Computed values

Q: What does RPBE//r2SCAN+rVV10 give for the reaction GeH3* → GeH2* + H* (decomposition of an adsorbed fragment; the group's H moves to a surface Si atom that is three or more bonds from its site, and its Ge atom bonds to a surface Si atom that is bonded to its site) at the two atoms of one dimer (Si-GeH3 and Si-H) on otherwise clean Si(001)-2×1 with an in-plane strain of −1.5% (cell cross-section 2.29 nm² parallel to the surface) (remark: not checked against measurements)?
A: The reaction energy for forming the product at the most favourable site found is -0.86 eV.